r2SCAN gives the (110) surface of BiAsO4 in I41/a (ending in 2 O over BiAs) a γ_surf of 0.9 J/m2.

r2SCAN gives the (100) surface of tetragonal MnFeAs in P4/nmm (ending in half a plane of MnFeAs over MnFeAs) a γ_surf of 1.3 J/m2.

r2SCAN predicts that LaRhIrGe2 (101) in P4/nmm, no. 129 (outermost layer half a plane of La, subsurface RhGe) has a γ_surf of 1.4 J/m2.

r2SCAN gives Ba6PtRu2O12Cl2 (10-10) in P-3m1, no. 164 (outermost layer Ba3OCl, subsurface O) a γ_surf of 0.6 J/m2.

r2SCAN predicts that CoPdP (100) in P4/nmm, no. 129 (outermost layer half a plane of CoPdP, subsurface CoPdP) has a γ_surf of 1.8 J/m2.

r²SCAN+rVV10 gives CsSbSe2 (100) in P2_1/c, no. 14 (outermost layer Sb, subsurface Se) a γ_surf of 0.2 J/m2.

r2SCAN predicts that CaCo2Si2 (101) in I4/mmm, no. 139 (outermost layer half a plane of Ca, subsurface Co) has a γ_surf of 2.0 J/m2.

r²SCAN+rVV10 gives Ag2SnTeS2 (010) in Cmc2_1, no. 36 (outermost layer 2 Ag, subsurface 2 S) a γ_surf of 0.4 J/m2.

r2SCAN predicts that fcc elemental iron (100) (outermost layer Fe, subsurface Fe) has a γ_surf of 2.4 J/m2. In the lab, Fe (γ, Fm-3m) shows a mean surface energy of 2.15 J/m² (high temperature, printed temperature unit doubtful).

r²SCAN+rVV10 predicts that the (110) surface of chalcopyrite MgSnAs2 in I-42d (ending in MgSnAs2 over MgSnAs2) has a γ_surf of 0.8 J/m2.

r2SCAN gives Ca3SeS2 (10-12) in P-3m1, no. 164 (outermost layer Ca3SeS2, subsurface Ca3SeS2) a γ_surf of 0.5 J/m2.

r2SCAN gives TiIrP (210) in Pnma, no. 62 (outermost layer P, subsurface Ti) a γ_surf of 1.7 J/m2.